r²SCAN, against HSE06's band edges predicts that Cu substituting for Zn in hexagonal BaZnOTe in P63mc has a donor depth below Ec of 2.76 eV, an acceptor level above the VBM of 0.81 eV and an ionisation energy of the defect's deepest level with respect to the closer band edge of 0.81 eV.